First-principles data

SrTiO3 [Imma]
functional: DFT (r2SCAN)
magnitude of e²qQ/h at the Ti site: 0.530 MHz
highest Ti NQR frequency: 0.113 MHz

Cs2Se2S [Cmc21]
functional: r2SCAN+rVV10 shifted to the HSE06 gap
computed offset of the absorption onset above the band gap: 0.26 eV
direct absorption edge (α = 10 μm⁻¹): 2.89 eV
α at 589 nm (direct transitions only): 0.21 per μm
photovoltaic efficiency limit of a 0.5 μm film from direct optical transitions: 16.5 %

C17H15BrO3S [P-1, No. 2]
functional: r2SCAN+rVV10 shifted to the HSE06 gap
direct absorption edge (α = 1 μm⁻¹): 4.17 eV
computed offset of the absorption onset above the band gap: 0.03 eV
direct absorption edge (α = 10 μm⁻¹): 4.28 eV
α at 589 nm (direct transitions only): 0.00 per μm
photovoltaic efficiency limit of a 0.5 μm film from direct optical transitions: 0.0 %

Ba2HfOS3 [Immm, No. 71]
functional: r2SCAN with spin–orbit coupling
spin splitting ΔE_VB: 0.00 meV
valence-band spin-splitting coefficient α: 0.00 eV Å
conduction-electron spin splitting: 0.00 meV
spin-splitting coefficient α for conduction electrons: 0.00 eV Å